DFT results

We ran scalar-relativistic r2SCAN on an isolated system of one neutral phosphorus atom and one neutral xenon atom (unrestricted formalism, lowest electronic state obtained) and found that its mean-square total spin ⟨S²⟩ at a distance of 0.25 Å is 0.77, its mean-square total spin ⟨S²⟩ at a distance of 0.3 Å is 3.75, its mean-square total spin ⟨S²⟩ at a distance of 0.35 Å is 3.75, its mean-square total spin ⟨S²⟩ at a distance of 0.4 Å is 0.76, its mean-square total spin ⟨S²⟩ at a distance of 0.45 Å is 0.77 and its mean-square total spin ⟨S²⟩ at a distance of 0.5 Å is 3.76.
When an isolated system of one neutral rubidium atom and one neutral lead atom (unrestricted formalism, lowest electronic state obtained) is calculated with scalar-relativistic r2SCAN, the mean-square total spin ⟨S²⟩ at a distance of 2.4 Å is 3.76, the mean-square total spin ⟨S²⟩ at a distance of 2.6 Å is 3.76 and the mean-square total spin ⟨S²⟩ at a distance of 2.8 Å is 3.76.
We ran scalar-relativistic r2SCAN on an isolated pair of neutral Mn and La atoms (lowest electronic state found, spin-unrestricted) and found that its mean-square total spin ⟨S²⟩ at a distance of 1.3 Å is 0.00, its mean-square total spin ⟨S²⟩ at a distance of 1.4 Å is 0.00, its mean-square total spin ⟨S²⟩ at a distance of 1.5 Å is 0.00, its mean-square total spin ⟨S²⟩ at a distance of 1.6 Å is 2.01, its mean-square total spin ⟨S²⟩ at a distance of 1.8 Å is 2.06 and its mean-square total spin ⟨S²⟩ at a distance of 2 Å is 2.68.
We ran scalar-relativistic r2SCAN on an isolated pair of neutral Zn and Xe atoms (lowest electronic state found, spin-unrestricted) and found that its mean-square total spin ⟨S²⟩ at a distance of 3.5 Å is 0.00 and its mean-square total spin ⟨S²⟩ at a distance of 3.75 Å is 0.00.
When an isolated system of one neutral sodium atom and one neutral phosphorus atom (unrestricted formalism, lowest electronic state obtained) is calculated with scalar-relativistic r2SCAN, the mean-square total spin ⟨S²⟩ at a distance of 0.1 Å is 2.00, the mean-square total spin ⟨S²⟩ at a distance of 0.125 Å is 2.00, the mean-square total spin ⟨S²⟩ at a distance of 0.15 Å is 2.00, the mean-square total spin ⟨S²⟩ at a distance of 0.2 Å is 0.00, the mean-square total spin ⟨S²⟩ at a distance of 0.25 Å is 0.00 and the mean-square total spin ⟨S²⟩ at a distance of 0.3 Å is 0.00.
When an isolated pair of neutral Co and Kr atoms (lowest electronic state found, spin-unrestricted) is calculated with scalar-relativistic r2SCAN, the mean-square total spin ⟨S²⟩ at a distance of 0.25 Å is 0.75, the mean-square total spin ⟨S²⟩ at a distance of 0.3 Å is 0.75, the mean-square total spin ⟨S²⟩ at a distance of 0.35 Å is 0.75, the mean-square total spin ⟨S²⟩ at a distance of 0.4 Å is 8.75, the mean-square total spin ⟨S²⟩ at a distance of 0.45 Å is 8.75 and the mean-square total spin ⟨S²⟩ at a distance of 0.5 Å is 0.76.
We ran scalar-relativistic r2SCAN on an isolated pair of neutral V and Pb atoms (lowest electronic state found, spin-unrestricted) and found that its mean-square total spin ⟨S²⟩ at a distance of 0.7 Å is 0.76, its mean-square total spin ⟨S²⟩ at a distance of 0.8 Å is 0.76, its mean-square total spin ⟨S²⟩ at a distance of 0.9 Å is 0.76, its mean-square total spin ⟨S²⟩ at a distance of 1 Å is 0.77, its mean-square total spin ⟨S²⟩ at a distance of 1.1 Å is 0.93 and its mean-square total spin ⟨S²⟩ at a distance of 1.2 Å is 1.12.
When an isolated system of one neutral carbon atom and one neutral antimony atom (unrestricted formalism, lowest electronic state obtained) is calculated with scalar-relativistic r2SCAN, the mean-square total spin ⟨S²⟩ at a distance of 0.2 Å is 0.75, the mean-square total spin ⟨S²⟩ at a distance of 0.25 Å is 0.76, the mean-square total spin ⟨S²⟩ at a distance of 0.3 Å is 0.76, the mean-square total spin ⟨S²⟩ at a distance of 0.35 Å is 0.76, the mean-square total spin ⟨S²⟩ at a distance of 0.4 Å is 0.75 and the mean-square total spin ⟨S²⟩ at a distance of 0.45 Å is 0.75.
We ran scalar-relativistic r2SCAN on an isolated system of one neutral carbon atom and one neutral palladium atom (unrestricted formalism, lowest electronic state obtained) and found that its mean-square total spin ⟨S²⟩ at a distance of 1 Å is 0.00, its mean-square total spin ⟨S²⟩ at a distance of 1.1 Å is 0.00, its mean-square total spin ⟨S²⟩ at a distance of 1.2 Å is 0.00, its mean-square total spin ⟨S²⟩ at a distance of 1.3 Å is 0.00, its mean-square total spin ⟨S²⟩ at a distance of 1.4 Å is 0.00 and its mean-square total spin ⟨S²⟩ at a distance of 1.5 Å is 0.00.
When an isolated system of one neutral bromine atom and one neutral barium atom (unrestricted formalism, lowest electronic state obtained) is calculated with scalar-relativistic r2SCAN, the mean-square total spin ⟨S²⟩ at a distance of 0.3 Å is 0.76, the mean-square total spin ⟨S²⟩ at a distance of 0.35 Å is 0.75, the mean-square total spin ⟨S²⟩ at a distance of 0.4 Å is 0.76, the mean-square total spin ⟨S²⟩ at a distance of 0.45 Å is 0.75, the mean-square total spin ⟨S²⟩ at a distance of 0.5 Å is 0.75 and the mean-square total spin ⟨S²⟩ at a distance of 0.6 Å is 8.76.
We ran scalar-relativistic r2SCAN on an isolated system of one neutral nickel atom and one neutral germanium atom (unrestricted formalism, lowest electronic state obtained) and found that its mean-square total spin ⟨S²⟩ at a distance of 0.6 Å is 2.01, its mean-square total spin ⟨S²⟩ at a distance of 0.7 Å is 2.01, its mean-square total spin ⟨S²⟩ at a distance of 0.8 Å is 2.01, its mean-square total spin ⟨S²⟩ at a distance of 0.9 Å is 2.10, its mean-square total spin ⟨S²⟩ at a distance of 1 Å is 2.28 and its mean-square total spin ⟨S²⟩ at a distance of 1.1 Å is 2.01.
When an isolated system of one neutral ruthenium atom and one neutral tin atom (unrestricted formalism, lowest electronic state obtained) is calculated with scalar-relativistic r2SCAN, the mean-square total spin ⟨S²⟩ at a distance of 0.35 Å is 2.07, the mean-square total spin ⟨S²⟩ at a distance of 0.4 Å is 2.29, the mean-square total spin ⟨S²⟩ at a distance of 0.45 Å is 6.04, the mean-square total spin ⟨S²⟩ at a distance of 0.5 Å is 12.02, the mean-square total spin ⟨S²⟩ at a distance of 0.6 Å is 2.01 and the mean-square total spin ⟨S²⟩ at a distance of 0.7 Å is 0.00.